First-principles data

formula; symmetry; system; theory; result
AlGa₅N₆; Cm; -; MACE-MPA-0 (machine-learned potential); elastic Debye temperature θ_D 628.5 K
WMoTe₂S₂; -; 2D sheet, biaxial strain ε_∥ = +1.2%; GGA-PBE; "mean NN distance 2.553 Å; height difference Δz between the highest and lowest atoms 3.443 Å; d_min(S–first shell) 2.380 Å; maximum distance from S to its first-shell neighbors 2.422 Å"